RPBE run on substitutional S on Al sites at the Σ3 (112)[1-10] STGB in CsCl-structured NiAl, 1.24 solutes per nm² of boundary (remark: not checked against measurements) finished: most-stable-site segregation energy, bulk NiAl same-site reference, negative when bound = -0.69 eV